First-principles data

Compound; Symmetry; System; Theory; Isotropic ¹⁷O hyperfine coupling a [MHz]; Axial ¹⁷O hyperfine coupling b (A∥ = a + 2b) [MHz]; Quadrupole coupling eQVzz/h of ¹⁷O [MHz]; Net spin on the atom (in its Voronoi cell) [electrons]
quartz (SiO2); P3221; substitutional platinum on the silicon site (Pt_{Si}), charge 0, spin 1, about C2 symmetry, nucleus: O with 2 Si at 1.60 to 1.61 Å, 3.99 Å from the atom with the most spin, mean of 2 alike; PBEsol on HSE06 geometries; -1.17; -1.41; -4.88; 0.016
m-HfO2; -; interstitial hafnium (Hf_{i}), charge -1, spin 1/2, about C1 symmetry, nucleus: O with 4 Hf at 2.14 to 2.28 Å, 3.55 Å from the atom with the most spin; PBEsol on HSE06 geometries; -2.52; -3.23; 0.26; 0.039